Simulation summary

1. Al2C (P21/c): r2SCAN meta-GGA heat of formation -0.12 eV/atom
2. In2GeS5 (Pmmn): r2SCAN+rVV10 net magnetization 0.00 μ_B/atom
3. B4AsP3 (P-43m): r2SCAN+rVV10 volume 12.1 Å³ per atom
4. MgSn2Sb2 (P-3m1): r2SCAN+rVV10 ρ 6.00 g/cm³, energy above the convex hull of competing phases 22 meV atom⁻¹, cohesive energy 3.02 eV/atom, N(EF) 0.21 per eV per atom
5. Zn2OS (I-42d): r2SCAN+rVV10 ρ 4.93 g/cm³, energy above the convex hull of competing phases 62 meV atom⁻¹, cohesive energy 3.58 eV/atom
6. Mn3PdF8 (R-3): HSE06 hybrid DFT max. atomic moment 4.30 Bohr magnetons, magnetisation μ0M 1.03 T, energy by which FM order is favored over the best competing order -30 meV per magnetic atom
7. delafossite CuInO2: HSE06 hybrid DFT HSE06 bulk modulus 139 GPa, HSE06 shear modulus G 41 GPa, Young's modulus E from the HSE06 hybrid functional 111 GPa
8. SrMo2SnAs6 (P-1): r2SCAN meta-GGA volume 21.7 Å³ per atom
9. LaGa2P3 (I-4m2): r2SCAN+rVV10 volume 24.7 Å³ per atom
10. Tl6Mg5PdO16 (P2/m), light: lamp, lifetime: 1, gap: HSE06, bands: semilocal: a photovoltaic cell's simulation (drift-diffusion, with HSE06's gap and AMSET on r2SCAN's bands) photovoltaic efficiency η under lamplight 7.7 %, Voc under lamp light 0.77 V, short-circuit responsivity under the lamp spectrum 139 mA/W, fill factor under lamp illumination 72 %
11. Ba2Mg3O5 (Immm): r2SCAN meta-GGA volume 14.7 Å³ per atom
12. CoPd7Ga4 (Pm): r2SCAN meta-GGA ρ 10.45 g/cm³, energy above the convex hull of competing phases 46 meV atom⁻¹, cohesive energy 4.28 eV/atom, N(EF) 0.33 per eV per atom
13. YNiNbO5 (C2/m): r2SCAN+U net magnetization 0.00 μ_B/atom
14. Mn5AgGe4 (Pmm2): r2SCAN meta-GGA net magnetization 0.00 μ_B/atom
15. Ba4Sm4Zn2Ni2Mn2Fe2O21 (P-4m2): r2SCAN meta-GGA largest altermagnetic splitting between spin-up and spin-down bands 0.54 eV, mean altermagnetic band splitting 0.086 eV, energy gain of the most stable altermagnetic configuration over the lowest non-altermagnetic one 4.6 meV per magnetic atom
16. Mn3IrAl (111) surface (P212121): r2SCAN meta-GGA E_surf 1.78 J/m²
17. ScW (P4/nmm): r2SCAN meta-GGA (remark: the magnetic order is undecided) max. atomic moment 0.61 Bohr magnetons, magnetisation μ0M 0.23 T, unsigned degree of spin polarisation at EF 26 %, energy by which FM order is favored over the best competing order 0.0 meV per magnetic atom
18. Sc5Co4Pd6Al4Sb (110) surface (I-4): r2SCAN meta-GGA E_surf 1.65 J/m²
19. MgSc2TiS6 (R-3): HSE06 hybrid DFT calculated band-gap energy 1.81 eV
20. VCu (Pbcm): DFT (PBEsol) volume 12.2 Å³ per atom
21. In7Pa3O18 (P-1): r2SCAN meta-GGA ρ 8.06 g/cm³, energy above the convex hull of competing phases 83 meV atom⁻¹, cohesive energy 5.63 eV/atom
22. Ni2Pd16B3 (C2/m): r2SCAN meta-GGA heat of formation -0.15 eV/atom
23. Co2Rh (Pnma), (203) surface: r2SCAN meta-GGA WF 4.87 eV
24. GeSbAsSe5 (P21): r2SCAN+rVV10 calculated minimum direct band gap 0.93 eV
25. YMg3AsP2 (P-3m1): r2SCAN+rVV10 net magnetization 0.00 μ_B/atom
26. YCu3O3 (P2/c): r2SCAN meta-GGA heat of formation -1.66 eV/atom
27. Si3B22C4 (P1): diffusion Monte Carlo on cohesion (with LDA's fixed nodes) E_coh (DMC) 6.14 eV/atom
28. CuMoO3 (C2/c): r2SCAN meta-GGA net magnetization 0.00 μ_B/atom
29. YMg3N3 (R-3m): r2SCAN meta-GGA volume 13.1 Å³ per atom
30. HfTa2O7 (P212121): r2SCAN+rVV10 volume 10.0 Å³ per atom
31. Mn4SiTe2 (001) surface (I4/mmm): r2SCAN+rVV10 ionization potential 5.00 eV
32. YV5Co3 (P3m1): r2SCAN meta-GGA volume 14.8 Å³ per atom